DFT results

Within DFT-r2SCAN, Ca2TiO(PO4)2 [Cc] is found to have a n_b of 1.840, a n for E ∥ (θ = 52° from z, φ = 180° from x) of 1.849 and a n for E ∥ (θ = 38° from z, φ = 0° from x) of 1.924.
Within DFT-r2SCAN, Cu2GaAlTe4 [I-4] is found to have a n (E ⊥ c) of 3.163 and a refractive index for light polarized along the c axis of 3.160.
MgAl2Te2Se2 [C2] was studied in DFT-r2SCAN, where its n for E ∥ (θ = 38° from z, φ = 0° from x) equals 2.376, its n for E ∥ (θ = 52° from z, φ = 180° from x) equals 2.389 and its n_b equals 2.394.
Within DFT-r2SCAN, MgCdO2 [I-42d] is found to have a n (E ⊥ c) of 1.968 and a refractive index for light polarized along the c axis of 1.971.
Within DFT-r2SCAN, gamma-gallium selenide [R3m] is found to have a n (E ⊥ c) of 2.726 and a refractive index for light polarized along the c axis of 2.393. Experimentally, GaSe (phase not stated) has a refractive index of 2.814 (at 3390 nm, in the basal plane) and a refractive index of 2.74 (single crystal, at 632.8 nm, along c).
ZnAl2Te2Se2 [P1] was studied in r²SCAN and r²SCAN+rVV10, where its n for E ∥ (θ = 83° from z, φ = 179° from x) equals 2.543, its n for E ∥ (θ = 54° from z, φ = 85° from x) equals 2.557 and its n for E ∥ (θ = 37° from z, φ = −82° from x) equals 2.603.
Within DFT-r2SCAN, indium metaphosphate [Cc] is found to have a n for E ∥ (θ = 20° from z, φ = 0° from x) of 1.586, a n_b of 1.599 and a n for E ∥ (θ = 70° from z, φ = 180° from x) of 1.607.
Within DFT-r2SCAN, Zn3InGaO6 [R3m] is found to have a n (E ⊥ c) of 2.030 and a refractive index for light polarized along the c axis of 2.027.
Within DFT-r2SCAN, Sm2Be2GeO7 [P-421m] is found to have a n (E ⊥ c) of 1.912 and a refractive index for light polarized along the c axis of 1.867.
AgAl5Se8 [P-42m] was studied in r²SCAN and r²SCAN+rVV10, where its n (E ⊥ c) equals 2.373 and its refractive index for light polarized along the c axis equals 2.380.
Within DFT-r2SCAN, calcium pyroniobate [Cmc21] is found to have a n (E ∥ a) of 2.148, a n_b of 2.046 and a refractive index for light polarized along the c axis of 2.086. Measurements on Ca2Nb2O7 (P21) find a refractive index of 1.97 (single crystal, least principal value). Measurements on Ca2Nb2O7 (phase not stated) find a refractive index of 2.16 (single crystal, middle principal value).
Within DFT-r2SCAN, bismuth indate [R3c] is found to have a n (E ⊥ c) of 2.335 and a refractive index for light polarized along the c axis of 2.256.
Within DFT-r2SCAN, AgCuSc2O4 [P-6m2] is found to have a n (E ⊥ c) of 2.379 and a refractive index for light polarized along the c axis of 2.251.
Ba3As2P [P-62m] was studied in r²SCAN and r²SCAN+rVV10, where its n (E ⊥ c) equals 2.549 and its refractive index for light polarized along the c axis equals 2.990.
Sr7CaPd2O12 [R32] was studied in DFT-r2SCAN, where its n (E ⊥ c) equals 2.105 and its refractive index for light polarized along the c axis equals 2.167.
Within r²SCAN and r²SCAN+rVV10, MgHgTe2 [Pmn21] is found to have a n (E ∥ a) of 2.887, a n_b of 2.750 and a refractive index for light polarized along the c axis of 2.759.